Computed values

## PdTl (P6_3/mmc)
r2SCAN results
elastic shear modulus: 21 GPa
Young's modulus E: 59 GPa